First-principles data

r2SCAN+SOC run on alpha-SnS (Pnma) finished: r2SCAN Eg w/ SOC = 0.98 eV [observed: band gap 1.1 eV (orthorhombic, approximate)]
r2SCAN+SOC run on orthorhombic Rb2Ce2S5 (Cmce, orthorhombic) finished: r2SCAN Eg w/ SOC = 0.59 eV